First-principles data

Compound; Space group; Case; Method; Result; experimental value
Ba3SrNi4O8; Imm2; -1% uniaxial strain along [001]; PBEsol; theoretical direct gap E_g,dir 0.376 eV; -
Pb1 Se8 Sr1 W2; I-4, no. 82; -; PBE0; theoretical direct gap E_g,dir 2.066 eV; -
Na1 Nb1 S2; P-6m2, no. 187; -; HSE06; "theoretical direct gap E_g,dir 1.842 eV; G_Hill 48.42 GPa; Hill-averaged Young's modulus 122.0 GPa; C11 179.5 GPa; C12 53.16 GPa; C13 35.07 GPa"; -
Ag3 Bi1 O4; I-42m, no. 121; fixed Ag3NbO4 cell; M06-2X; theoretical direct gap E_g,dir 2.655 eV; -
Hf1 Pb1 S3; R3c, no. 161; -; r2SCAN; theoretical direct gap E_g,dir 1.684 eV; -
zinc-blende CdTe; F-43m; -; LDA; theoretical direct gap E_g,dir 0.599 eV; band gap 1.44 eV (β, 300 K)
Si4 Sn1; Imm2, no. 44; -; sX-LDA; theoretical direct gap E_g,dir 0.288 eV; -
Al1 Ge2 O6 Ta1; R-3, no. 148; -; r2SCAN+rVV10; theoretical direct gap E_g,dir 2.907 eV; -
Br5 Na3 Rb2; C2/m, no. 12; -; SCAN; theoretical direct gap E_g,dir 4.597 eV; -
Ag2 Ca1 S2; P-3m1, no. 164; under an applied pressure of 20 GPa; HSE03; "theoretical direct gap E_g,dir 1.993 eV; harmonic average of the effective mass of holes over crystal directions 0.451 m_e; median optical transition energy 6.478 eV"; -
Ag2 O4 Si1 Zn1; Pc, no. 7; -; PBEsol; theoretical direct gap E_g,dir 0.636 eV; -
Cd4 Hg1 Se5 Te1 Zn1; Cm, no. 8; +3% uniaxial deformation along [001], cell otherwise fixed; r2SCAN; theoretical direct gap E_g,dir 0.384 eV; -